Computed values

| crystal | space group | method | result |
|---|---|---|---|
| CoNiSi₄ | R3̄m | DFT-r2SCAN | field gradient Vzz (Co) 0.97 ×10²¹ V/m²; field gradient's asymmetry (Co) 0.00; quadrupole coupling size (Co) 9.90 MHz; highest NQR line (Co) 2.12 MHz; field gradient Vzz (Ni) -0.85 ×10²¹ V/m²; field gradient's asymmetry (Ni) 0.00 |
| Ta₄Nb₅Pd₂ | P1̄ | DFT-r2SCAN | field gradient Vzz (Pd) -1.51 ×10²¹ V/m²; field gradient's asymmetry (Pd) 0.76; quadrupole coupling size (Pd) 24.1 MHz; highest NQR line (Pd) 6.64 MHz |
| MgAu5Zn2 | Fmm2 | DFT-r2SCAN | field gradient Vzz (Mg) -0.18 ×10²¹ V/m²; field gradient's asymmetry (Mg) 0.60; quadrupole coupling size (Mg) 0.869 MHz; highest NQR line (Mg) 0.246 MHz; field gradient Vzz (Zn) 0.93 ×10²¹ V/m²; field gradient's asymmetry (Zn) 0.13 |
| PdSbSe3 | P21/m | r2SCAN+rVV10 | field gradient Vzz (Sb) -9.18 ×10²¹ V/m²; field gradient's asymmetry (Sb) 0.04; quadrupole coupling size (Sb) 120 MHz; highest NQR line (Sb) 36.1 MHz |